According to TM, BaCuSn3 (I4mm, No. 107) has an E_f of -0.50 eV/atom.

At the optB88-vdW level, MgCoGa (I4mm, No. 107) (remark: doubtful: it includes the strain energy of another functional's geometry) shows an E_f of -0.10 eV/atom.

At the TM level, CdSn3S4 (P4/mmm, No. 123) (remark: doubtful: it includes the strain energy of another functional's geometry) shows an E_f of -0.50 eV/atom.

According to hybrid DFT (HSE06), NaBaHgAs (F-43m, No. 216) has an E_f of -0.71 eV/atom.

At the hybrid DFT (HSE06) level, Ge2SeTe (R-3m, No. 166) shows an E_f of -0.08 eV/atom.

According to r2SCAN+SOC, Pb3MgPtTe5 (R3m, No. 160) has an E_f of -0.39 eV/atom.

According to DFT (LDA), Cu2SiS3 (Cmc2_1, No. 36) (remark: doubtful: it includes the strain energy of another functional's geometry) has an E_f of -0.58 eV/atom.

At the hybrid DFT (HSE06) level, PbCdSn2Te2Se2 (Pmmm, No. 47) shows an E_f of -0.38 eV/atom.

According to DFT (r2SCAN), In2CuAu (Amm2, No. 38) has an E_f of -0.05 eV/atom.

According to DFT (LDA), Mg2ScAg (P4mm, No. 99) has an E_f of -0.17 eV/atom.

At the DFT (r2SCAN) level, CaAg2InS4 (I-42m, No. 121) shows an E_f of -0.88 eV/atom.

According to DFT (r2SCAN), Ca2PtNi3 (R-3m, No. 166) has an E_f of -0.41 eV/atom.

According to PET-OMat-S+D3(BJ) (machine-learned potential), GaScInN3 (Imm2, No. 44) has an E_f of -0.66 eV/atom.

According to DFT (PBEsol), ScCo2Zr (Fm-3m, No. 225) has an E_f of -0.36 eV/atom.

At the PBEsol+SOC level, Sc2InN3 (Pmmm) (remark: doubtful: it includes the strain energy of another functional's geometry) shows an E_f of -1.27 eV/atom.

According to DFT (LDA), RhIrAl2 (Fm-3m, No. 225) has an E_f of -1.05 eV/atom.